Simulation summary

Compound; Symmetry; Method; Remark; Result
SnSi5C6; P3m1; DFT (PBEsol); -; "hole effective mass (harmonic mean over directions) 0.612 m_0; Hill shear modulus 155.9 GPa; modulus of elasticity (Hill average) 371.9 GPa; C11 429.3 GPa; C12 105.7 GPa"
ordered AlP0.75As0.25; Pmm2; PBEsol+D3; doubtful; hole effective mass (harmonic mean over directions) 0.326 m_0